Computed values

When a Zn atom (bonded to 4 O; 3.60 Å from the defect) at interstitial H (charge +1; as a hydroxyl; nearest metals In at 2.5 Å, Zn at 2.7 Å, In at 2.8 Å, Ga at 2.9 Å and In at 3.1 Å) in amorphous In-Ga-Zn-O (In:Ga:Zn = 2:1:2) is calculated with r²SCAN (remark: such values missed their lab check; a learned potential made the glass), the ⁶⁷Zn NMR quadrupolar coupling parameter C_Q is 16.5 MHz and the asymmetry parameter of the nuclear quadrupole interaction is 0.47.

We ran r²SCAN on a Zn atom (bonded to 4 O; 3.65 Å from the defect) (the higher in coupling of 2 such) at an O vacancy holding two H (charge +2; as one H on metal and a hydroxyl; the missing O was bonded to 2 Ga and 2 Zn; nearest metals Ga at 1.8 Å, Zn at 2.6 Å, Zn at 2.9 Å, Ga at 3.0 Å and Zn at 3.1 Å) in a-Ga-Zn-O (cation ratio Ga:Zn = 1:1) (remark: such values missed their lab check; a learned potential made the glass) and found that its ⁶⁷Zn NMR quadrupolar coupling parameter C_Q is -10.6 MHz and its asymmetry parameter of the nuclear quadrupole interaction is 0.41.

When a Zn atom (with a share of the trapped electrons; neighbours O at 1.92, 2.09 and 2.09 Å; nearest metal Zn at 2.32 Å; 2.51 Å from the defect) at interstitial H (charge -1; as a hydroxyl; nearest metals Zn at 2.4 Å, Zn at 2.4 Å, Zn at 2.5 Å, Zn at 2.5 Å and Ga at 2.6 Å) in low-density amorphous InGaZnO4 (4.75 g/cm³) is calculated with LAK on r2SCAN geometries (remark: such values missed their lab check; a learned potential made the glass; it may ionize in a larger cell; metals trap two of the electrons, and in HSE06 such forms are almost never as stable as charge +1), the ⁶⁷Zn NMR quadrupolar coupling parameter C_Q is -22.9 MHz and the asymmetry parameter of the nuclear quadrupole interaction is 0.60.

We ran r²SCAN on a Zn atom (bonded to 4 O; 3.23 Å from the defect) at interstitial H (charge -1; as H on metal; nearest metals Zn at 1.6 Å, In at 2.0 Å, Zn at 3.0 Å, Ga at 3.1 Å and Zn at 3.2 Å) in amorphous In-Ga-Zn-O (In:Ga:Zn = 5:1:6) (remark: such values missed their lab check; a learned potential made the glass; usually not the lowest form at this charge) and found that its ⁶⁷Zn NMR quadrupolar coupling parameter C_Q is -22.5 MHz and its asymmetry parameter of the nuclear quadrupole interaction is 0.54.

When a Zn atom (bonded to 3 O; to 4 O without the defect; 3.98 Å from the defect) at interstitial H (charge -1; as H on metal; nearest metals Ga at 1.8 Å, In at 1.8 Å, Zn at 2.5 Å, In at 2.8 Å and Ga at 2.8 Å) in amorphous In-Ga-Zn-O (In:Ga:Zn = 4:2:3) is calculated with LAK on r2SCAN geometries (remark: such values missed their lab check; a learned potential made the glass; usually not the lowest form at this charge), the ⁶⁷Zn NMR quadrupolar coupling parameter C_Q is 46.8 MHz.

When a Zn atom (bonded to 4 O at 1.94 to 2.04 Å) in amorphous In-Zn oxide (In:Zn = 1:3) (defect-free, quenched sample 2) is calculated with HSE06 on r2SCAN geometries (remark: such values missed their lab check; a learned potential made the glass), the ⁶⁷Zn NMR quadrupolar coupling parameter C_Q is 15.3 MHz.

We ran r²SCAN on a Zn atom (bonded to 4 O; 3.16 Å from the defect) at interstitial H (charge +1; as a hydroxyl; nearest metals Zn at 2.3 Å, Ga at 2.4 Å, Ga at 2.7 Å, Zn at 2.8 Å and Zn at 3.2 Å) in amorphous In-Ga-Zn-O (In:Ga:Zn = 1:1:4) (remark: such values missed their lab check; a learned potential made the glass; includes a lasting rearrangement of the glass) and found that its ⁶⁷Zn NMR quadrupolar coupling parameter C_Q is 22.5 MHz and its asymmetry parameter of the nuclear quadrupole interaction is 0.89.

We ran HSE06 on r2SCAN geometries on a Zn atom (bonded to 4 O; 3.48 Å from the defect) at an O vacancy holding one H (charge -1; as H on metal; the missing O was bonded to 4 Zn; nearest metals Zn at 1.6 Å, Zn at 1.8 Å, Zn at 1.9 Å, Zn at 2.1 Å and Zn at 2.9 Å) in a-Ga-Zn-O (cation ratio Ga:Zn = 1:2) (remark: such values missed their lab check; a learned potential made the glass; it may ionize in a larger cell; metals trap two of the electrons, and in HSE06 such forms are almost never as stable as charge +1) and found that its ⁶⁷Zn NMR quadrupolar coupling parameter C_Q is 9.4 MHz.

We ran r²SCAN on a Zn atom (bonded to 4 O; 3.79 Å from the defect) at interstitial H (charge -1; as a hydroxyl; nearest metals Zn at 2.5 Å, Zn at 2.6 Å, Ga at 2.9 Å, In at 3.4 Å and Ga at 3.5 Å) in amorphous In-Ga-Zn oxide (In:Ga:Zn = 1:1:2) (remark: such values missed their lab check; a learned potential made the glass; metals trap two of the electrons, and in HSE06 such forms are almost never as stable as charge +1) and found that its ⁶⁷Zn NMR quadrupolar coupling parameter C_Q is -23.7 MHz and its asymmetry parameter of the nuclear quadrupole interaction is 0.14.

We ran LAK on r2SCAN geometries on a Zn atom (bonded to 4 O at 1.94 to 2.10 Å) in amorphous In-Ga-Zn-O (In:Ga:Zn = 1:3:2) (pristine structure from quench run 4) (remark: such values missed their lab check; a learned potential made the glass) and found that its ⁶⁷Zn NMR quadrupolar coupling parameter C_Q is 17.0 MHz.

We ran HSE06 on r2SCAN geometries on a Zn atom (bonded to 4 O; 3.51 Å from the defect) at an O vacancy holding one H (charge -1; as H on metal; the missing O was bonded to 1 In, 1 Ga and 2 Zn; nearest metals In at 1.8 Å, Zn at 2.0 Å, Zn at 2.3 Å, Ga at 2.7 Å and Ga at 3.5 Å) in amorphous In-Ga-Zn-O (In:Ga:Zn = 2:1:1) (remark: such values missed their lab check; a learned potential made the glass; it may ionize in a larger cell; metals trap two of the electrons, and in HSE06 such forms are almost never as stable as charge +1) and found that its ⁶⁷Zn NMR quadrupolar coupling parameter C_Q is 23.1 MHz.

We ran r²SCAN on a Zn atom (bonded to 4 O; 3.99 Å from the defect) at interstitial H (charge -1; as a hydroxyl; nearest metals Ga at 2.4 Å, Zn at 2.5 Å, Zn at 2.6 Å, Zn at 2.7 Å and Ga at 2.9 Å) in amorphous In-Ga-Zn-O (In:Ga:Zn = 1:3:6) (remark: such values missed their lab check; a learned potential made the glass; metals trap two of the electrons, and in HSE06 such forms are almost never as stable as charge +1; includes a lasting rearrangement of the glass) and found that its ⁶⁷Zn NMR quadrupolar coupling parameter C_Q is -12.4 MHz and its asymmetry parameter of the nuclear quadrupole interaction is 0.31.

When a Zn atom (bonded to 4 O; 3.80 Å from the defect) at an O vacancy (charge 0; the missing O was bonded to 3 Ga; nearest metals Ga at 1.4 Å, Ga at 1.6 Å, Ga at 2.3 Å, Zn at 3.2 Å and Ga at 3.3 Å) in amorphous Ga-Zn oxide (Ga:Zn = 2:1) is calculated with HSE06 on r2SCAN geometries (remark: such values missed their lab check; a learned potential made the glass), the ⁶⁷Zn NMR quadrupolar coupling parameter C_Q is 31.7 MHz.

We ran r²SCAN on a Zn atom (bonded to 4 O at 1.95 to 2.05 Å) in amorphous In-Ga-Zn-O (In:Ga:Zn = 2:2:1) (pristine structure from quench run 8) (remark: such values missed their lab check; a learned potential made the glass) and found that its ⁶⁷Zn NMR quadrupolar coupling parameter C_Q is -11.9 MHz and its asymmetry parameter of the nuclear quadrupole interaction is 0.70.

When a Zn atom (bonded to 4 O; 2.54 Å from the defect) at interstitial H (charge -1; as a hydroxyl; nearest metals Zn at 2.5 Å, Zn at 2.5 Å, Zn at 2.6 Å, Zn at 2.6 Å and In at 2.7 Å) in a-In-Zn-O (cation ratio In:Zn = 1:2) is calculated with LAK on r2SCAN geometries (remark: such values missed their lab check; a learned potential made the glass; it may ionize in a larger cell; metals trap two of the electrons, and in HSE06 such forms are almost never as stable as charge +1), the ⁶⁷Zn NMR quadrupolar coupling parameter C_Q is -18.0 MHz.

We ran LAK on r2SCAN geometries on a Zn atom (bonded to 4 O; 3.85 Å from the defect) at interstitial H (charge -1; as a hydroxyl; nearest metals Zn at 2.4 Å, Ga at 2.4 Å, Ga at 2.9 Å, Ga at 3.1 Å and Ga at 3.6 Å) in a-Ga-Zn-O (cation ratio Ga:Zn = 5:1) (remark: such values missed their lab check; a learned potential made the glass; metals trap two of the electrons, and in HSE06 such forms are almost never as stable as charge +1; includes a lasting rearrangement of the glass) and found that its ⁶⁷Zn NMR quadrupolar coupling parameter C_Q is -20.2 MHz.

We ran LAK on r2SCAN geometries on a Zn atom (bonded to 5 O; 3.28 Å from the defect) at an O vacancy (charge 0; the missing O was bonded to 2 In and 2 Zn; nearest metals In at 1.7 Å, Zn at 2.2 Å, In at 2.4 Å, Zn at 2.6 Å and Zn at 3.3 Å) in a-In-Zn-O (cation ratio In:Zn = 2:1) (remark: such values missed their lab check; a learned potential made the glass) and found that its ⁶⁷Zn NMR quadrupolar coupling parameter C_Q is 18.4 MHz.

We ran LAK on r2SCAN geometries on a Zn atom (bonded to 4 O; 3.44 Å from the defect) at interstitial H (charge +1; as a hydroxyl; nearest metals In at 2.6 Å, In at 2.6 Å, In at 2.7 Å, In at 3.1 Å and In at 3.3 Å) in amorphous In-Ga-Zn-O (In:Ga:Zn = 3:1:2) (remark: such values missed their lab check; a learned potential made the glass) and found that its ⁶⁷Zn NMR quadrupolar coupling parameter C_Q is 18.5 MHz.

When a Zn atom (bonded to 4 O; to 5 O without the defect; 3.77 Å from the defect) at interstitial H (charge +1; as a hydroxyl; nearest metals Zn at 2.3 Å, In at 2.3 Å, Zn at 2.4 Å, Ga at 2.7 Å and Zn at 3.0 Å) in amorphous In-Ga-Zn-O (In:Ga:Zn = 2:1:3) is calculated with r²SCAN (remark: such values missed their lab check; a learned potential made the glass), the ⁶⁷Zn NMR quadrupolar coupling parameter C_Q is -22.7 MHz and the asymmetry parameter of the nuclear quadrupole interaction is 0.85.

We ran HSE06 on r2SCAN geometries on a Zn atom (bonded to 4 O; 3.77 Å from the defect) at interstitial H (charge -1; as H on metal; nearest metals Zn at 1.6 Å, In at 1.9 Å, Zn at 2.4 Å, Zn at 2.7 Å and In at 2.8 Å) in a-In-Zn-O (cation ratio In:Zn = 1:1) (remark: such values missed their lab check; a learned potential made the glass; usually not the lowest form at this charge) and found that its ⁶⁷Zn NMR quadrupolar coupling parameter C_Q is 26.8 MHz.

When a Zn atom (bonded to 4 O; 3.23 Å from the defect) at an O vacancy holding one H (charge -1; as H on metal; the missing O was bonded to 4 Zn; nearest metals Zn at 1.8 Å, Zn at 1.9 Å, Zn at 2.4 Å, Zn at 2.6 Å and Zn at 3.2 Å) in amorphous In-Zn oxide (In:Zn = 1:5) is calculated with r²SCAN (remark: such values missed their lab check; a learned potential made the glass; it may ionize in a larger cell; metals trap two of the electrons, and in HSE06 such forms are almost never as stable as charge +1), the ⁶⁷Zn NMR quadrupolar coupling parameter C_Q is 21.0 MHz and the asymmetry parameter of the nuclear quadrupole interaction is 0.56.

When a Zn atom (bonded to 4 O at 1.89 to 2.10 Å) in amorphous In-Ga-Zn-O (In:Ga:Zn = 5:1:3) (pristine structure from quench run 4) is calculated with HSE06 on r2SCAN geometries (remark: such values missed their lab check; a learned potential made the glass), the ⁶⁷Zn NMR quadrupolar coupling parameter C_Q is -27.7 MHz.